Ti₃N₂S [P6₃/mmc] / DFT-r2SCAN / magnetic moment: 0.00 μB/atom
TeO₃ [Cmcm] / DFT-r2SCAN / magnetic moment: 0.00 μB/atom